Simulation summary

[r²SCAN0] Nd4O9Sr3 [Cc, #9]: volume per atom = 15.3 Å^3/atom
[DFT (r2SCAN)] fcc Rh, (100) surface plane: specific surface energy = 2.67 J m-2
[DFT (r2SCAN)] NpNi4Pt [F-43m]: density = 13.60 g/cc, formation energy with respect to competing phases = 41 meV/atom, cohesive energy (E_coh) = 5.10 eV atom⁻¹, total DOS at the Fermi energy = 1.54 per eV per atom
[Boltzmann equation in the hybrid HSE06] As2BeK4 [R-3m, #166]: κ_C/(κ_P + κ_C) at 300 K (phonon BTE, HSE06) = 12.13 %, max/min LTC anisotropy at 300 K (DFT-HSE06 + BTE) = 1.24, HSE06 lattice thermal conductivity along the least conductive direction at 300 K = 0.95 W/(m·K), HSE06-BTE average phonon linewidth normalized by frequency at 300 K = 3.88 %, HSE06-BTE ⟨κ_l⟩ at 300 K = 1.10 W/(m·K)
[DFT (r2SCAN)] Ba2Cu2O3 [C2/m, #12], (001) surface plane: specific surface energy = 0.57 J m-2
[DFT (r2SCAN)] Co3Ga5Ho2 [Ibam, #72]: G = 63 GPa, elastic modulus (E) = 158 GPa
[DFT-PBEsol] TiV2 [I4/mmm, #139]: bulk modulus B = 158 GPa
[DFT (r2SCAN)] Ti6N5 [C2/m]: formation energy = -1.85 eV atom⁻¹